an isolated pair of neutral Zr and Ta atoms, lowest electronic state found, relative to the separate atoms by scalar-relativistic MP2 (remark: not checked against measurements; lacks spin-orbit coupling, which matters here; less sure, as one determinant describes the pair poorly; far from CCSD(T), as second order isn't enough) -> interaction energy at a separation of 2 Å -4.679 eV